DFT results

Crystal  Space group  System  Functional  Result
InGaPSb  Cm  (010) surface, 4.2 Å film  r2SCAN  average nearest-neighbor distance 2.438 Å; height difference between the highest and lowest nuclei in the film 3.451 Å; separation of the closest pair of atoms 2.289 Å
Sc4BBr3Cl2 (010) surface  C2/m  7.2 Å thick layer  r2SCAN  average nearest-neighbor distance 2.424 Å; height difference between the highest and lowest nuclei in the film 6.040 Å; separation of the closest pair of atoms 2.193 Å
RhTeS2 (11-20) surface  R-3m  10.6 Å thick layer  r2SCAN  average nearest-neighbor distance 2.402 Å; height difference between the highest and lowest nuclei in the film 8.797 Å; separation of the closest pair of atoms 2.242 Å
Au5Zn2 (001) surface  C2/c  7.3 Å thick layer  r2SCAN  average nearest-neighbor distance 2.592 Å; height difference between the highest and lowest nuclei in the film 5.540 Å; separation of the closest pair of atoms 2.529 Å
Ca4GeS5  -  (100) film, about 9 Å thick (on the ordered crystal's own axes), with Cd for the outermost Ca  PBEsol  average nearest-neighbor distance 2.548 Å; thickness between the outermost atoms 8.046 Å; substituent–host NN distance in the slab 2.504 Å
PdAgF4 (001) surface  P21/c  8.4 Å thick layer  r2SCAN  average nearest-neighbor distance 1.998 Å; height difference between the highest and lowest nuclei in the film 7.141 Å; separation of the closest pair of atoms 1.934 Å
CaAu2GaGe (100) surface  P4/nmm  6.4 Å thick layer  r2SCAN  average nearest-neighbor distance 2.667 Å; height difference between the highest and lowest nuclei in the film 4.837 Å; separation of the closest pair of atoms 2.504 Å
Hf6Sn2Ge  -  (10-10)-oriented film, around 13 Å in thickness, indices relative to the ordered structure's axes, outermost Sn exchanged for In  PBEsol  average nearest-neighbor distance 2.795 Å; thickness between the outermost atoms 11.32 Å; substituent–host NN distance in the slab 2.941 Å